First-principles data

* interstitial Cl in amorphous In-Ga-Zn-O with an In:Ga:Zn atomic ratio of 2:1:1, charge -1, as a chloride ion, with Cl bonded to In at 2.42 Å, Ga at 2.61 Å: DFT (r2SCAN) (remark: a learned potential made the glass) ω_max of the defect (harmonic, host fixed) 300 cm-1, QTAIM charge of that Cl atom -0.66 e
* amorphous multicomponent oxide with In, Ga and Zn cations in a mole ratio of 1:1:4, O atom (bonded to 2 In and 1 Zn at 1.89 to 2.05 Å), melt-quench model no. 1, without defects: HSE06 on r2SCAN geometries (remark: such values missed their lab check; a learned potential made the glass) ¹⁷O QCC (C_Q) 5.11 MHz
* H_i in amorphous InGaZnO4 with a low mass density of 5.24 g/cm³, H attached to Zn (1.66 Å) and a second Zn (1.75 Å), 2.79 Å from the closest O, charge state q = -1: DFT (r2SCAN) (remark: a learned potential made the glass; this method's wavenumbers just missed their lab check) highest harmonic wavenumber of H 1602 cm-1, Bader net charge on hydrogen -0.44 e
* amorphous multicomponent oxide with In, Ga and Zn cations in a mole ratio of 2:2:1, O atom (bonded to 3 In and 1 Zn; 3.29 Å from the defect) at interstitial H (charge -1; as a hydroxyl; nearest metals Ga at 2.4 Å, In at 2.6 Å, In at 2.6 Å, In at 2.6 Å and In at 2.9 Å): LAK on r2SCAN geometries (remark: such values missed their lab check; a learned potential made the glass; it may ionize in a larger cell; metals trap two of the electrons, and in HSE06 such forms are almost never as stable as charge +1) ¹⁷O QCC (C_Q) 2.20 MHz
* gas-phase ion-pair formation e⁻ + InH2(NMe2) → InH(NMe2)⁺ + H⁻ + e⁻: r2SCAN-D4//ωB97X-D3(BJ) (remark: not checked against measurements) thermochemical threshold Eth(0 K) 8.82 eV
* the bcc Mo(110) / 7.1 Cl atoms per nm² / bcc Mo(110) junction, listed from the bottom up, close-packed rows parallel: RPBE (remark: the same calculation in r2SCAN missed its lab check; an idealized interface) work of separation along the weakest cleavage plane 0.74 J/m2
* beta-Ga2O3 (C2/m), Ta on Ga's site, on the 4i site with 6 O neighbours at a mean 2.00 Å: r2SCAN with HSE06 band edges + a polaron self-interaction correction (remark: a lower state may be missing) zero-phonon line (ZPL) for hole capture at q = +1 3.29 eV, Franck–Condon shift for hole capture at charge +1 0.96 eV, average vibrational quantum for hole capture by a center of charge +1 75 meV, lower limit of the Huang-Rhys parameter for hole capture at q = +1 12.9, ΔEb (classical, nonradiative hole capture, q = +1) 1.40 eV, PL band width W(300 K) for hole capture by the +1 state 0.67 eV
* adsorbed CO2 on Ni/Si-terminated NiSi(111): optB88-vdW//rev-vdW-DF2 (remark: the same calculation in rev-vdW-DF2 missed its lab check on binding energies) harmonic ΔG_ads at 200 °C, 10 Pa 0.22 eV, harmonic ΔG_ads at 300 °C, 10 Pa 0.46 eV, harmonic ΔG_ads at 400 °C, 10 Pa 0.70 eV
* interstitial oxygen in amorphous indium gallium oxide (In:Ga = 1:2), charge -2, as an oxide ion, with O bonded to Ga at 1.97 Å, Ga at 2.04 Å, In at 2.10 Å, In at 2.33 Å: DFT (r2SCAN) (remark: a learned potential made the glass) ω_max of the defect (harmonic, host fixed) 558 cm-1, QTAIM charge of that O atom -1.34 e
* rhombohedral InGaZnO4 (R3m) with W substituting for 11.1% of the Zn (1.4×10²¹ dopants per cm³), Ga and Zn on separate crystal planes, periodically arranged neutral dopants, cell fixed to the undoped r2SCAN one, site point group m, spin-orbit interaction omitted: LAK on r2SCAN geometries (remark: not checked against measurements) scattering potential of the dopant for conduction electrons (product of cell volume and r.m.s. matrix element, wave vector change 0.73 Å⁻¹, 1.51 eV from the band edge) 11 eV Å³
* monoclinic HfO2, O vacancy, O site with CN = 4, defect charge +2, N_def = 1e20 cm⁻³, excl. free-carrier scattering, axis order a < b < c: HSE06 (partly with r2SCAN force constants) + T-matrix and Boltzmann transport (remark: the same calculation in r2SCAN missed its lab check on dopants that give free carriers; the defect's scattering is probably a little low; the host's anharmonic force constants fit less well than usual; a lower structure may have been missed; this charge state may not be the stable one) κL along a at 300 K 10.6 W/m·K, κL along b at 300 K 10.7 W/m·K, lattice thermal conductivity κL along c* at 300 K 9.01 W/m·K
* O + As system (two neutral atoms in free space), pair energy minus the sum of the isolated-atom energies, lowest state found: scalar-relativistic r2SCAN (remark: not checked against measurements) interatomic potential energy U(r) at r = 0.15 Å 8897.8 eV, interatomic potential energy U(r) at r = 0.2 Å 5086.4 eV, interatomic potential energy U(r) at r = 0.25 Å 3240.0 eV, interatomic potential energy U(r) at r = 0.3 Å 2181.1 eV, interatomic potential energy U(r) at r = 0.35 Å 1478.3 eV, interatomic potential energy U(r) at r = 0.4 Å 1027.0 eV
* SiN(CH3)2* → N(CH3)2* + Si* on the (110) face of Mo5Si3 terminated by Si: harmonic transition-state theory on optB88-vdW//rev-vdW-DF2 (remark: the same calculation in rev-vdW-DF2 missed its lab check on barriers) log10 of the forward rate constant in s⁻¹ at 200 °C 0.4, log10 of the forward rate constant in s⁻¹ at 300 °C 2.3, log10 of the forward rate constant in s⁻¹ at 400 °C 3.7, log10 of the backward rate constant in site⁻¹ s⁻¹ at 300 °C and unit coverages 4.4
* dissociation of adsorbed N2 into 2 adsorbed N atoms on Ru(0001) at an O precoverage of 11.8 nm⁻², A = 1.02 nm²: RPBE//rev-vdW-DF2 reverse Ea relative to isolated adsorbed products 2.65 eV, transition-state energy relative to the gas-phase reactant 3.70 eV, difference in gas-referenced transition-state energy between the covered and clean surfaces (covered − clean) 2.18 eV
* Sc/Ta co-doped tetragonal Hf0.5Zr0.5O2 (P42/nmc) with 6.25% Sc and 6.25% Ta on the cation sites, fully relaxed Hf14Zr14Sc2Ta2O64 supercell, one special quasi-random structure: r2SCAN+rVV10 average effective coordination number of Sc 6.3, average length of bonds to Sc 2.154 Å, average effective coordination number of Hf 6.5, average length of bonds to Hf 2.131 Å, average effective coordination number of Zr 6.7, average length of bonds to Zr 2.151 Å
* α-cristobalite SiO2(101) with 4.9 single silanols per nm², C atom (in C6H14NSi; bonded to 2 H, N and C; one of 2 alike) of the adsorbed product of the step O-H* + SiMe3(NC4H8) → O-SiMe2(NC4H8)* + CH4, coverage 0.61 per nm²: HSE06 ΔSCF on r2SCAN+rVV10 geometries (remark: not checked against measurements; the product may have lower forms) core-level C 1s binding-energy shift (relative to C bonded to 2 H, N and C in gaseous SiMe3(NC4H8)) 0.10 eV
* Si(100)-(2×1) surface with one NH2 and one H per dimer and all NH2 groups aligned on one side of the row, reaction Si-H* + aniline → Si-NHPh* + H2, supercell area of 1.18 nm²: r2SCAN+rVV10 (remark: this method missed its lab check on barriers) ETS − EIS, with the adsorbed state as initial state (IS) 1.98 eV, energy of the transition state with respect to the separated reactants 1.32 eV
* the reaction MoO2Cl2* + H* → MoO2Cl* + HCl* on Si-terminated tetragonal MoSi2(112): harmonic transition-state theory on rev-vdW-DF2 (remark: this method missed its lab check on barriers; the surface itself rearranges; a lower path, on which other bonds change too, may exist; only an estimate, as no saddle converged) log10 of the backward rate constant in site⁻¹ s⁻¹ at 300 °C and unit coverages -0.7
* Cu(P(CH3)3)(acac)* → Cu(acac)* + P(CH3)3* on the Cu(111) surface, acac: acetylacetonate: r2SCAN+rVV10//rev-vdW-DF2 (remark: the same calculation in rev-vdW-DF2 missed its lab check) barrier height from the adsorbed reactant to the transition state 0.32 eV, transition-state energy relative to the gas-phase reactant -2.02 eV
* rutile SnO2 (P42/mnm), Mn on Sn's site: hybrid DFT (HSE06) (remark: less sure for a partly filled d or f shell; the host's gap may be too narrow; this method missed its lab check) (0/−1) charge transition level above the VBM 2.34 eV, (0/−1) charge transition level below the CBM 0.52 eV
* 4-layer stack of MoSi2N4 in AbBcBbA BcCaCcB AbBcBbA BcCaCcB stacking, stacking listed bottom to top, anions in uppercase: optB86b-vdW (remark: not checked against measurements) ⟨φ⟩_2 − ⟨φ⟩_1 (layer averages of the electrostatic potential at the atoms, numbered from the lowest layer) 135.0 mV, ⟨φ⟩_3 − ⟨φ⟩_2 (layer averages of the electrostatic potential at the atoms, numbered from the lowest layer) -132.0 mV, ⟨φ⟩_4 − ⟨φ⟩_3 (layer averages of the electrostatic potential at the atoms, numbered from the lowest layer) 131.0 mV
* random zinc-blende Cd0.5Mg0.5Te alloy: DFT (r2SCAN) mean QTAIM (Bader) charge of Mg 1.60 e, mean QTAIM (Bader) charge of Cd 0.63 e, mean QTAIM (Bader) charge of Te -1.12 e
* wurtzite AlN (P63mc), nickel replacing aluminum (NiAl): hybrid DFT (HSE06) (remark: this method missed its lab check on levels) free-to-bound emission linewidth at 300 K (electron capture in charge state 0) 0.61 eV
* amorphous In-Ga-O with In:Ga = 3:1, O atom (bonded to 4 In; to 3 In without the defect; 2.56 Å from the defect) at an O vacancy holding two H (charge 0; as two H on metals; the missing O was bonded to 3 In; nearest metals In at 1.9 Å, In at 2.1 Å, In at 2.1 Å, In at 3.7 Å and In at 3.7 Å): DFT (r2SCAN) (remark: such values missed their lab check; a learned potential made the glass) ¹⁷O QCC (C_Q) -2.28 MHz, asymmetry ηQ of the quadrupole coupling tensor 0.10
* amorphous In-Ga-Zn oxide (In:Ga:Zn = 3:1:2), Zn atom (bonded to 4 O; 3.66 Å from the defect) at an O vacancy (charge +2; the missing O was bonded to 3 In and 1 Zn; nearest metals Zn at 1.9 Å, In at 1.9 Å, In at 2.6 Å, In at 2.9 Å and In at 3.0 Å): HSE06 on r2SCAN geometries (remark: such values missed their lab check; a learned potential made the glass) C_Q (e²qQ/h) of ⁶⁷Zn -27.3 MHz
* gas-phase dissociation Ti(NMe2)(OH)3⁻ → Ti(OH)3 + NMe2⁻: ωB97M-V//ωB97X-D3(BJ) (remark: not checked against measurements) reaction energy for dissociation at 0 K 2.91 eV
* amorphous In-Zn oxide (In:Zn = 5:1), In atom (bonded to 4 O and 1 H; to 5 O without the defect; 1.99 Å from the defect) at an O vacancy holding one H (charge -1; as H on metal; the missing O was bonded to 3 In; nearest metals In at 1.9 Å, In at 2.0 Å, In at 2.4 Å, In at 2.7 Å and Zn at 4.0 Å): HSE06 on r2SCAN geometries (remark: such values missed their lab check, which had only other elements; a learned potential made the glass; the structure isn't a minimum in HSE06; it may ionize in a larger cell; metals trap two of the electrons, and in HSE06 such forms are almost never as stable as charge +1) ¹¹⁵In nuclear quadrupole coupling constant (C_Q) 200 MHz
* decomposition of adsorbed SiClN(C(CH3)(NCH(CH3)2))(CH(CH3)2) to adsorbed N,N'-diisopropylacetamidinate and adsorbed SiCl on the silicon-terminated (111) surface of NiSi2, iPr-amd: N,N'-diisopropylacetamidinate: r2SCAN+rVV10//rev-vdW-DF2 (remark: not checked against measurements) surface reaction energy ΔE, each adsorbate in its own cell 0.11 eV
* amorphous multicomponent oxide with In, Ga and Zn cations in a mole ratio of 1:3:6, Zn atom (bonded to 4 O; 3.43 Å from the defect) at an O vacancy holding one H (charge +1; as H on metal; the missing O was bonded to 1 Ga and 3 Zn; nearest metals Zn at 1.8 Å, Zn at 1.9 Å, Zn at 2.3 Å, Ga at 2.8 Å and Zn at 3.3 Å): LAK on r2SCAN geometries (remark: such values missed their lab check; a learned potential made the glass) C_Q (e²qQ/h) of ⁶⁷Zn 49.0 MHz
* bond cleavage in gaseous CrOCl3⁻ yielding CrOCl2⁻ and a neutral Cl atom: ωB97M-V//ωB97X-D3(BJ) (remark: not checked against measurements; unsure, as CCSD(T) disagrees) reaction energy for dissociation at 0 K 3.54 eV
* aqueous [TeO(OH)5]⁻ ion, octahedral coordination, spin singlet: B3LYP-D4/C-PCM with no outer waters oxygen–hydrogen bond length for the most positive hydrogen 0.974 Å, zero-point energy 181.6 kJ mol⁻¹, number of atoms directly bonded to the tellurium atom 6
* tetragonal Ni2 P2 Y1 (I4/mmm), at the r2SCAN equilibrium geometry: r2SCAN + Boltzmann transport with a constant mean free path (remark: not checked against measurements) transverse ordinary magnetoresistance Δρ/ρ0 (three-axis mean, B × mean free path = 100 T·nm) 0.62 %, transverse ordinary magnetoresistance Δρ/ρ0 (three-axis mean, B × mean free path = 1000 T·nm) 17 %, three-axis-averaged longitudinal orbital magnetoresistance at Bλ = 100 T·nm 0.47 %, three-axis-averaged longitudinal orbital magnetoresistance at Bλ = 1000 T·nm 13 %